BeCu<sub>2</sub>GeSe<sub>4</sub> (space group I-4, #82) / r2SCAN meta-GGA / formation energy -0.46 eV/atom
BiGeTe<sub>3</sub> (space group P-31m, #162) / r2SCAN meta-GGA / formation energy -0.20 eV/atom
α-AlCaF<sub>5</sub> / r2SCAN meta-GGA / formation energy -4.03 eV/atom
RhMgLa<sub>2</sub>O<sub>6</sub> (space group P2<sub>1</sub>/c, #14) / r2SCAN meta-GGA / formation energy -2.79 eV/atom
B20 MnSi / r2SCAN meta-GGA / formation energy -0.33 eV/atom [lab value: formation enthalpy -58.62 kJ/mol]
PbLa16Ni7Ir8O48 (space group P-1) / r2SCAN+U / formation energy -2.47 eV/atom
SrZrP2 (space group R-3m) / r2SCAN meta-GGA / formation energy -1.43 eV/atom
Sr<sub>16</sub>MgGe<sub>14</sub>ReO<sub>48</sub> (space group Fm-3m, #225) / r2SCANh / formation energy -2.47 eV/atom
Ti<sub>4</sub>Na<sub>2</sub>O<sub>9</sub> (space group C2/m, #12) / r2SCAN meta-GGA / formation energy -3.06 eV/atom
Ru<sub>3</sub>ZrB (space group Pm-3m, #221) / r2SCAN meta-GGA / formation energy -0.50 eV/atom
CrGe<sub>15</sub>Te<sub>8</sub>Se<sub>8</sub> (space group P1, #1) / r2SCANh / formation energy -0.10 eV/atom
MnPd6Bi (space group P4/mmm) / r2SCAN+rVV10 / formation energy -0.32 eV/atom
PdTa<sub>11</sub>Si<sub>24</sub> (space group C2, #5) / r2SCAN meta-GGA / formation energy -0.40 eV/atom
Ir<sub>8</sub>NbAs<sub>23</sub> (space group Pm, #6), no spin / r2SCAN meta-GGA / formation energy -0.43 eV/atom
Pt<sub>5</sub>S<sub>4</sub> (space group P2<sub>1</sub>/c, #14) / r2SCAN+rVV10 / formation energy -0.41 eV/atom
SrMgFe<sub>2</sub>Ti<sub>2</sub>P<sub>6</sub>O<sub>24</sub> (space group R3, #146) / r2SCAN+U / formation energy -2.68 eV/atom
Lu5Pd2Bi (space group I4/mcm) / r2SCAN meta-GGA / formation energy -0.73 eV/atom
ordered Sn<sub>0.5</sub>Ge<sub>0.5</sub>S (space group Pmc2<sub>1</sub>, #26) / r2SCAN meta-GGA / formation energy -0.37 eV/atom
Ni<sub>10</sub>CaP<sub>6</sub> (space group Pnma, #62) / r2SCAN meta-GGA / formation energy -0.65 eV/atom
AlPO<sub>4</sub> (space group P2<sub>1</sub>, #4) / r2SCAN meta-GGA / formation energy -2.85 eV/atom [lab value: AlPO4 (berlinite, P3121): formation enthalpy -1733.9 kJ/mol (single crystal, 298 K)]
rock salt DyP / GGA-PBEsol / formation energy -1.66 eV/atom
NaMo6Se8 (space group P1) / r2SCANh / formation energy -0.72 eV/atom
GaThGe (space group I4<sub>1</sub>md, #109), no spin / r2SCAN meta-GGA / formation energy -0.63 eV/atom
C2 Ru1 U2 (space group I4/mmm, no. 139) / r2SCAN meta-GGA / formation energy -0.33 eV/atom
monticellite (CaMgSiO4) (space group Pnma) / r2SCAN meta-GGA / formation energy -3.22 eV/atom [lab value: formation enthalpy -2262.7 kJ/mol (monticellite, 298.15 K)]
ThTa2O7 (space group C2/m) / r2SCAN meta-GGA / formation energy -3.45 eV/atom
monoclinic Cu<sub>2</sub>SiS<sub>3</sub> / r2SCAN+rVV10 / formation energy -0.56 eV/atom
SbTe2F6 (space group P-1) / HSE06+D3 / formation energy -1.86 eV/atom
Al<sub>6</sub>Zr<sub>10</sub>N (space group P-31m, #162), no spin / r2SCAN meta-GGA / formation energy -0.61 eV/atom
SnCdAg<sub>2</sub>Te<sub>2</sub>Se<sub>2</sub> (space group P1, #1) / r2SCAN meta-GGA / formation energy -0.34 eV/atom
Zr<sub>2</sub>Cs<sub>3</sub>I<sub>9</sub> (space group P6<sub>3</sub>/mmc, #194) / r2SCAN+rVV10 / formation energy -1.43 eV/atom
PdBi<sub>2</sub>O<sub>4</sub> (space group P4/ncc, #130) / r2SCAN meta-GGA / formation energy -1.10 eV/atom